| compound | symmetry | case | functional | remark | spin population summed over all B atoms [electrons] | spin population summed over all H atoms [electrons] | spin population summed over all N atoms [electrons] | spin population summed over all Si atoms [electrons] |
|---|---|---|---|---|---|---|---|---|
| BN | F-43m | Si on B's site next to interstitial H, charge +1, spin 1/2, about C3v symmetry | r2SCAN on HSE06 geometries | this charge is never the stable one | 0.10 | 0.46 | 0.41 | 0.03 |